Sr2Ni2As2N [C2/m] by r2SCAN → absorption cross section per unit volume of a small sphere in water from 400 to 700 nm 28 μm²/μm³, absorption cross section per unit volume of a small sphere in water from 700 to 1350 nm 8.0 μm²/μm³
TlCuAsSe3 [P21/m] by r2SCAN+rVV10 → absorption cross section per unit volume of a small sphere in water from 400 to 700 nm 8.0 μm²/μm³, absorption cross section per unit volume of a small sphere in water from 700 to 1350 nm 5.1 μm²/μm³
CaRh6SiP3 [P-6m2] by r2SCAN → absorption cross section per unit volume of a small sphere in water from 400 to 700 nm 12 μm²/μm³, absorption cross section per unit volume of a small sphere in water from 700 to 1350 nm 5.2 μm²/μm³
Cu3Sn [P63/mmc] by r2SCAN → absorption cross section per unit volume of a small sphere in water from 400 to 700 nm 15 μm²/μm³, absorption cross section per unit volume of a small sphere in water from 700 to 1350 nm 6.1 μm²/μm³
Ca12Ag6Al [Im-3] by r2SCAN → absorption cross section per unit volume of a small sphere in water from 400 to 700 nm 44 μm²/μm³, absorption cross section per unit volume of a small sphere in water from 700 to 1350 nm 6.3 μm²/μm³
Sc2Rh5CuB2 [P4/mbm] by r2SCAN → absorption cross section per unit volume of a small sphere in water from 400 to 700 nm 14 μm²/μm³, absorption cross section per unit volume of a small sphere in water from 700 to 1350 nm 4.6 μm²/μm³
Ti2Pt4Cu3 [C2/m] by r2SCAN → absorption cross section per unit volume of a small sphere in water from 400 to 700 nm 9.8 μm²/μm³, absorption cross section per unit volume of a small sphere in water from 700 to 1350 nm 3.5 μm²/μm³
Sc6Sb2As3Te [C2/m] by r2SCAN → absorption cross section per unit volume of a small sphere in water from 400 to 700 nm 11 μm²/μm³, absorption cross section per unit volume of a small sphere in water from 700 to 1350 nm 5.3 μm²/μm³
YbRh [Pm-3m] by r2SCAN → absorption cross section per unit volume of a small sphere in water from 400 to 700 nm 25 μm²/μm³, absorption cross section per unit volume of a small sphere in water from 700 to 1350 nm 5.6 μm²/μm³
Zr2NbSi2 [P4/mbm] by r2SCAN → absorption cross section per unit volume of a small sphere in water from 400 to 700 nm 13 μm²/μm³, absorption cross section per unit volume of a small sphere in water from 700 to 1350 nm 5.4 μm²/μm³
CaLa3Rh8 [R3m] by r2SCAN → absorption cross section per unit volume of a small sphere in water from 400 to 700 nm 14 μm²/μm³, absorption cross section per unit volume of a small sphere in water from 700 to 1350 nm 3.2 μm²/μm³
CaCoP [P2_13] by r2SCAN → absorption cross section per unit volume of a small sphere in water from 400 to 700 nm 28 μm²/μm³, absorption cross section per unit volume of a small sphere in water from 700 to 1350 nm 6.1 μm²/μm³
LaPdCuSb2 [P4/nmm] by r2SCAN → absorption cross section per unit volume of a small sphere in water from 400 to 700 nm 17 μm²/μm³, absorption cross section per unit volume of a small sphere in water from 700 to 1350 nm 6.0 μm²/μm³
Sc2AsS [R-3m] by r2SCAN → absorption cross section per unit volume of a small sphere in water from 400 to 700 nm 13 μm²/μm³, absorption cross section per unit volume of a small sphere in water from 700 to 1350 nm 19 μm²/μm³
Y3Mg3IrCuZn [P-6] by r2SCAN → absorption cross section per unit volume of a small sphere in water from 400 to 700 nm 21 μm²/μm³, absorption cross section per unit volume of a small sphere in water from 700 to 1350 nm 5.4 μm²/μm³
Y3Pd2Pt [P2_1/m] by r2SCAN → absorption cross section per unit volume of a small sphere in water from 400 to 700 nm 20 μm²/μm³, absorption cross section per unit volume of a small sphere in water from 700 to 1350 nm 7.1 μm²/μm³
LaIn3Te4 [R-3m] by r2SCAN+rVV10 → absorption cross section per unit volume of a small sphere in water from 400 to 700 nm 7.5 μm²/μm³, absorption cross section per unit volume of a small sphere in water from 700 to 1350 nm 5.4 μm²/μm³
Sc2ZrSb3 [I4/mmm] by r2SCAN+rVV10 → absorption cross section per unit volume of a small sphere in water from 400 to 700 nm 13 μm²/μm³, absorption cross section per unit volume of a small sphere in water from 700 to 1350 nm 7.1 μm²/μm³
La2RhPd3Ga4 [P-4m2] by r2SCAN → absorption cross section per unit volume of a small sphere in water from 400 to 700 nm 24 μm²/μm³, absorption cross section per unit volume of a small sphere in water from 700 to 1350 nm 5.2 μm²/μm³
ZrTe4 [P4/mcc] by r2SCAN+rVV10 → absorption cross section per unit volume of a small sphere in water from 400 to 700 nm 9.2 μm²/μm³, absorption cross section per unit volume of a small sphere in water from 700 to 1350 nm 5.4 μm²/μm³
Y3Ru2Ga [P4/mmm] by r2SCAN → absorption cross section per unit volume of a small sphere in water from 400 to 700 nm 16 μm²/μm³, absorption cross section per unit volume of a small sphere in water from 700 to 1350 nm 6.7 μm²/μm³
CuIn [Cmcm] by r2SCAN → absorption cross section per unit volume of a small sphere in water from 400 to 700 nm 11 μm²/μm³, absorption cross section per unit volume of a small sphere in water from 700 to 1350 nm 2.3 μm²/μm³
BaSbI [Cmcm] by r2SCAN+rVV10 → absorption cross section per unit volume of a small sphere in water from 400 to 700 nm 34 μm²/μm³, absorption cross section per unit volume of a small sphere in water from 700 to 1350 nm 5.8 μm²/μm³
TiVCP [P-6m2] by r2SCAN → absorption cross section per unit volume of a small sphere in water from 400 to 700 nm 13 μm²/μm³, absorption cross section per unit volume of a small sphere in water from 700 to 1350 nm 4.2 μm²/μm³